Calculated properties

1. cubic (3C) SiC with aluminum doping of 10^20.4 cm⁻³, annealed at 1200 °C after growth at 2200 °C, an anion share of 0.5 and a hydrogen pressure of 10^−1 bar: VASP (PBEsol with hybrid band edges) (remark: hydrogen from H2 or its compound with the anion, whichever gives it the lower chemical potential; in holes, at the solubility limit) log10 of the doping limit in cm⁻³ 20.14
2. Ge, doped with 10^20 cm⁻³ Ga, grown at 700 °C: VASP (PBEsol) (remark: in holes, at the solubility limit) log10 of the doping limit in cm⁻³ 20.83
3. antimony-doped MoTe2 with a dopant concentration of 10^15.8 cm⁻³, grown at 800 °C and anion share 0: VASP (PBEsol) (remark: in holes, at the solubility limit) log10 of the doping limit in cm⁻³ 19.00
4. SnS, doped with 10^20 cm⁻³ Na, grown at 700 °C with anion share 1: VASP (PBEsol with hybrid band edges) (remark: in holes, at the solubility limit) log10 of the doping limit in cm⁻³ 20.55
5. beryllium-doped GaAs with a dopant concentration of 10^18.45 cm⁻³, grown at 660 °C and anion share 0.52: HSE (33% exact exchange) defect energies in mass action (remark: in holes, at the solubility limit) log10 of the doping limit in cm⁻³ 19.73
6. zinc-doped GaAs with a dopant concentration of 10^15.5 cm⁻³, grown at 600 °C and anion share 0.7: VASP (PBEsol with hybrid band edges) (remark: in holes, at the solubility limit) log10 of the doping limit in cm⁻³ 19.71
7. AlAs–InAs alloy (20% InAs) with Cd and Te doping concentrations of 10^19.15 and 10^18.7 cm⁻³, respectively, grown at 900 °C with anion share 0.73: VASP (PBEsol with hybrid band edges) (remark: in holes, at the solubility limit) log10 of the doping limit in cm⁻³ 17.79
8. Si_(1−x)Ge_x (x = 39%) doped with 10^19.33 cm⁻³ Ga and grown at 650 °C: HSE (25% exact exchange in Si, 33% in Ge) defect energies with mass action (remark: in holes, at the solubility limit) log10 of the doping limit in cm⁻³ 19.62
9. niobium-doped WSe2 with a dopant concentration of 10^20.7 cm⁻³, grown at 900 °C and anion share 0.5: VASP (PBEsol with hybrid band edges) (remark: in holes, at the solubility limit) log10 of the doping limit in cm⁻³ 20.69
10. carbon-doped GaAs with a dopant concentration of 10^19.3 cm⁻³, annealed at 400 °C after growth at 500 °C, an anion share of 0.2 and a hydrogen pressure of 10^−1 bar: our DFT code (r²SCAN) (remark: in holes, at the solubility limit) log10 of the doping limit in cm⁻³ 12.99
11. AlAs, doped with 10^19 cm⁻³ Cd, grown at 900 °C with anion share 0.85: our DFT code (r²SCAN) (remark: in holes, at the solubility limit) log10 of the doping limit in cm⁻³ 19.05
12. GaAs incorporating 35% AlAs and 10^18.4 zinc atoms per cm³, grown at 675 °C with anion share 0.6 under a hydrogen pressure of 10^−1 bar and subsequently heat-treated at 400 °C: our DFT code (r²SCAN) (remark: in holes, at the solubility limit) log10 of the doping limit in cm⁻³ 20.22
13. GaAs grown in a hydrogen ambient (10^−1.5 bar, 800 °C, anion share 0.9) with Zn at a doping level of 10^18.3 cm⁻³ and given a post-growth anneal at 625 °C: VASP (PBEsol) (remark: in holes, at the solubility limit) log10 of the doping limit in cm⁻³ 20.73
14. diamond (C), doped with 10^19.3 cm⁻³ B, grown at 1700 °C: HSE (25% exact exchange, 33% in cubic BN) defect energies in mass action (remark: in holes, at the solubility limit) log10 of the doping limit in cm⁻³ 18.43
15. co-doped GeSi alloy (Si fraction: 35%, In doping: 10^19.5/cm³, Sn doping: 10^20/cm³, growth conditions: 550 °C and 10^0 bar hydrogen): VASP (PBEsol with hybrid band edges) (remark: in holes, at the solubility limit) log10 of the doping limit in cm⁻³ 17.07
16. GaSb incorporating 45% GaAs and 10^17.8 zinc atoms per cm³, grown at 450 °C with anion share 0.7 under a hydrogen pressure of 10^−1 bar and subsequently heat-treated at 450 °C: VASP (PBEsol with hybrid band edges) (remark: in holes, at the solubility limit) log10 of the doping limit in cm⁻³ 19.84
17. sodium-doped SnSe with a dopant concentration of 10^17.2 cm⁻³, grown at 450 °C and anion share 1: VASP (PBEsol with hybrid band edges) (remark: in holes, at the solubility limit) log10 of the doping limit in cm⁻³ 19.93
18. WS2 incorporating 40% MoS2 and 10^20.55 niobium atoms per cm³, grown at 800 °C with anion share 0.85 under a hydrogen pressure of 10^−2 bar and subsequently heat-treated at 500 °C: VASP (PBEsol with hybrid band edges) (remark: hydrogen from H2 or its compound with the anion, whichever gives it the lower chemical potential; in holes, at the solubility limit) log10 of the doping limit in cm⁻³ 19.79
19. CuAlO2:Mg,Ag ([Mg] = 10^20.3 cm⁻³, [Ag] = 10^16 cm⁻³) grown at 1000 °C (anion share 1, Cu share 0.9): HSE06 defect energies in mass-action equilibrium (remark: in holes, at the solubility limit) log10 of the doping limit in cm⁻³ 17.16
20. GaSb grown in a hydrogen ambient (10^−1 bar, 600 °C, anion share 0.6) with Zn at a doping level of 10^19.38 cm⁻³ and given a post-growth anneal at 400 °C: HSE (33% exact exchange) defect energies in mass action (remark: in holes, at the solubility limit) log10 of the doping limit in cm⁻³ 20.46
21. Ge with 10% Si, doped with 10^19.92 cm⁻³ Ga, grown at 900 °C: VASP (PBEsol) (remark: in holes, at the solubility limit) log10 of the doping limit in cm⁻³ 20.93
22. silicon containing 10^19.8 gallium atoms per cm³ and grown at 680 °C: HSE (25% exact exchange in Si, 33% in Ge) defect energies with mass action (remark: in holes, at the solubility limit) log10 of the doping limit in cm⁻³ 18.70
23. niobium-doped MoSe2 with a dopant concentration of 10^20.7 cm⁻³, grown at 900 °C and anion share 0.8: VASP (PBEsol) (remark: in holes, at the solubility limit) log10 of the doping limit in cm⁻³ 21.02
24. GaSe with an InSe content of 50% and cadmium doping of 10^17.55 cm⁻³, for a growth temperature of 650 °C and an anion share of 1: VASP (PBEsol with hybrid band edges) (remark: in holes, at the solubility limit) log10 of the doping limit in cm⁻³ 16.34
25. 4H-SiC with aluminum and tin doping concentrations of 10^17.5 and 10^17.2 cm^-3, respectively, grown at 1950 °C, an anion share of 1 and a hydrogen pressure of 10^−1 bar: VASP (PBEsol with hybrid band edges) (remark: hydrogen from H2 or its compound with the anion, whichever gives it the lower chemical potential; in holes, at the solubility limit) log10 of the doping limit in cm⁻³ 17.60
26. Ge_(1−x)Si_x (x = 30%) doped with 10^20.35 cm⁻³ Ga and grown at 900 °C: HSE (25% exact exchange in Si, 33% in Ge) defect energies with mass action (remark: in holes, at the solubility limit) log10 of the doping limit in cm⁻³ 20.51
27. lithium-doped ZnTe with a dopant concentration of 10^19.4 cm⁻³, grown at 300 °C and anion share 1: our DFT code (r²SCAN) (remark: in holes, at the solubility limit) log10 of the doping limit in cm⁻³ 19.34
28. solid solution of 40 mol% CuGaS2 in CuGaSe2, Zn-doped at a level of 10^20.7 cm⁻³, after growth at 950 °C with anion share 1 and Cu share 1: VASP (PBEsol) (remark: in holes, at the solubility limit) log10 of the doping limit in cm⁻³ 21.06
29. arsenic-doped MgTe with a dopant concentration of 10^19.9 cm⁻³, grown at 1000 °C and anion share 0.3: VASP (PBEsol) (remark: in holes, at the solubility limit) log10 of the doping limit in cm⁻³ 17.27
30. InSe with a GaSe content of 20% and cadmium doping of 10^15 cm⁻³, for a growth temperature of 325 °C and an anion share of 1: VASP (PBEsol with hybrid band edges) (remark: in holes, at the solubility limit) log10 of the doping limit in cm⁻³ 14.85
31. 4H-SiC crystal grown at 1700 °C (anion share 1) with Al incorporated at 10^18.5 cm⁻³: VASP (PBEsol with hybrid band edges) (remark: in holes, at the solubility limit) log10 of the doping limit in cm⁻³ 17.19
32. WS2 incorporating 10% WSe2 and 10^20.56 niobium atoms per cm³, grown at 1100 °C with anion share 0.77 under a hydrogen pressure of 10^−4 bar and subsequently heat-treated at 550 °C: HSE06 defect energies in mass action (remark: hydrogen from H2 or its compound with the anion, whichever gives it the lower chemical potential; in holes, at the solubility limit) log10 of the doping limit in cm⁻³ 20.68